At the HSE06 level, Na replacing Ga in gallium(III) arsenide (GaAs) (charge -2) (remark: its small supercell probably lowers the symmetry) shows a distance from Na to As (the 4 nearest As) of 2.60 Å and a stretching force constant between Na and As (the 4 nearest As) of 4.5 eV/Å².